When F on O's site next to Y on Al's site in alpha-Al2O3 in R-3c (charge 0, spin 1/2, about C1 symmetry, nucleus: Al with 6 O at 1.77 to 2.00 Å, 3.6 Å from the atom with the most spin) is calculated with HSE06 (remark: this charge is never the stable one), the quadrupole coupling eQVzz/h of ²⁷Al is -7.87 MHz, the field-gradient asymmetry η is 0.22, the net spin on the atom (in its Voronoi cell) is 0.006 electrons, the net s spin on the atom (in its PAW sphere) is 0.003 electrons, the net p spin on the atom (in its PAW sphere) is 0.002 electrons and the net d spin on the atom (in its PAW sphere) is 0.001 electrons. When Ga on Al's site next to a vacancy of Al in wurtzite AlN in P63mc (charge -1, spin 1, about C1 symmetry, nucleus: Al with 4 N at 1.87 to 1.90 Å, 1.87 Å from the atom with the most spin) is calculated with r²SCAN on HSE06 geometries, the quadrupole coupling eQVzz/h of ²⁷Al is 3.62 MHz and the net spin on the atom (in its Voronoi cell) is -0.002 electrons.